hafnium dioxide [I4_1/amd, no. 141], using the TiO2 cell parameters
functional: DFT-PBEsol
minimum optical phonon frequency ω_min at the Γ point (imaginary modes negative): -177.3 cm^-1
mean clamped-ion dielectric constant: 4.275
zero-frequency electronic refractive index (directional average): 2.067
measured: unstrained HfO2 (phase not stated): electronic permittivity = 4 (from refractive index squared), refractive index = 1.95 (infrared)

Pd [Fm-3m], +0.75% biaxial strain in the (001) plane
functional: DFT-PBEsol
volumetric mass density: 12.11 g/cc
mean distance to the closest neighbouring atom: 2.735 Å
min. Pd–1NN distance: 2.735 Å
maximum distance from Pd to its first-shell neighbors: 2.760 Å
strain along the (001) plane normal: -1.111 %
measured: unstrained Pd (Fm-3m): density = 12 g/cm³ (at STP)

YMgGe [P6_3/mmc, no. 194]
functional: r²SCAN+D3(BJ)-ATM+SOC
ΔE_f: -0.62 eV/atom

ScAlN2 [P3m1, no. 156], under biaxial strain of +2.4% in the (0001) plane
functional: DFT-PBEsol
strain along the (0001) plane normal: -4.765 %

Al2AsSb [P-4m2, no. 115], under 2 GPa
functional: DFT-r2SCAN
mean atomic volume: 25.3 Å³/atom

L12 trinickel silicide
functional: DFT-PBEsol
remark: doubtful: the average over energy may be far from the value at the Fermi level itself, and can even change the other way
mean density of states in a window of roughly ±0.2 eV centred on E_F: 0.554 states/eV per atom

B2 cobalt monoaluminide
functional: EAM (force field)
mean atomic volume: 10.9 Å³/atom

CsCl-type AuZn, +1% [111] uniaxial strain, lateral dimensions fixed
functional: PBE+D3
(ρλ)_ab: 8.367 10⁻¹⁶ Ω m²
(ρλ)_c: 8.124 10⁻¹⁶ Ω m²
strain-induced change in total energy: 0.730 meV/atom
σ (uniaxial, tension positive): 1.554 GPa